Computed values

Formula; Space group; Functional; Density of states at the Fermi level [per eV per atom]
lithium vanadium oxide (Li2V6O13); C2/m; r²SCAN+U; 0.27